Within DD-r2SCANH with spin-orbit coupling, ZnAl2SnN4 (I-4) is found to have a calculated band-gap energy of 3.57 eV.
Within r2SCAN, CaMg5Pd (Cmcm) is found to have an enthalpy of formation of -0.28 eV per atom.
Within Meep, on r2SCAN+rVV10, YAlB4 (Pbam) is found to have a dense-line contrast of the mask of 96.3 % and a best focus (BF) difference between two pitches on the photomask of 5.6 nm.
AlNaO$_{16}$Ti$_7$ (Pmm2) was studied in B3LYP, where its ion-clamped dielectric constant equals 3.78, its lowest optical phonon frequency ω$_{opt}$(Γ) equals 54 cm⁻¹ and its frequency of the highest optical mode at the Γ point (LO–TO splitting included) equals 889 cm⁻¹.
monoclinic yttrium oxytungstate was studied in r2SCAN, Reuss's bound at 300 K, where its Reuss bulk modulus K$_R$ at room temperature (r2SCAN) equals 157.0 GPa.
Within r2SCAN, GeSi$_5$Y$_3$ (P-62m) is found to have an average volume per atom of 19.5 Å^3/atom.
rhombohedral barium metatitanate was studied in r2SCAN, where its hydrostatic charge constant (d$_h$) equals 23.5 pC/N, its minimum principal piezoelectric strain coefficient for a field along the polar axis equals 5.3 pC/N, its maximum shear piezoelectric coefficient equals 329.9 pC/N and its maximum thickness-shear electromechanical coupling coefficient k² equals 78.5 %.
ordered Mg$_{0.2}$Zn$_{0.8}$Se (P3m1) was studied in r2SCAN, where its enthalpy of formation equals -0.96 eV per atom.
Within r2SCAN+rVV10, the (111) surface of CuTe (Fm-3m) is found to have a vacuum work function of 5.14 eV.
Within r2SCAN+rVV10, As$_3$TaW$_2$ (P-6m2) is found to have a volumetric mass density of 13.05 g/cm3, an E$_{compound}$ − E$_{competing}$ phases of 169 meV per atom, an atomization energy per atom of 5.86 eV per atom and a density of states at the Fermi energy of 0.50 per eV per atom.
GaGeN$_3$Zn (P2$_1$) was studied in r2SCAN, where its average volume per atom equals 11.3 Å^3/atom.
Within r2SCAN, GeO$_6$PbTi$_2$ (R3) (remark: without LO-TO splitting) is found to have a highest optical phonon frequency at Γ of 703 cm⁻¹.
Within r2SCAN+U, Al$_2$As$_2$Fe$_2$O$_9$ (Pbam) is found to have a net spin moment of 0.00 μ_B/atom.
Within r2SCAN+rVV10, GaAl2 (P4/nmm) is found to have a mean imaginary relative permittivity ε″ due to interband transitions in the 800–2500 nm range of 66.7, a mean absorption cross section per unit volume of a small sphere in water at wavelengths from 700 to 1350 nm of 0.8 μm² per μm³ and a mean absorption cross section per unit volume of a small sphere in water at wavelengths from 400 to 700 nm of 2.1 μm² per μm³.
BIrV (Pnma) was studied in PBEsol, where its volumetric mass density equals 12.67 g/cm3, its E$_{compound}$ − E$_{competing}$ phases equals 205 meV per atom and its density of states at the Fermi energy equals 0.73 per eV per atom.
The (11-20) surface of BiIn2GaO5 (P-6m2) was studied in r2SCAN, where its vacuum work function equals 3.92 eV.